Calculated properties

We ran r2SCAN+U+rVV10 and HSE06 on triclinic VBr3 (vanadium tribromide) [P-1, triclinic] and found that its static relative permittivity is 6.4.

We ran hybrid DFT (HSE06) on Al5C3N [P63/mmc] and found that its electronic dielectric constant is 6.39, its index of refraction is 2.53, its double refraction is 0.125, its reflectance in the transparent region below the gap is 0.187 and its electronic polarizability αe is 15.3 Å³ per formula unit.